DFT results

Task: estimate the GGA-PBEsol result for the point defect W(Ga) in chalcopyrite silver gallium sulfide (substituted fraction x = 1/10).
Answer: total magnetic moment per cell 1 μ_B and maximum site-projected spin moment 0.462 μ_B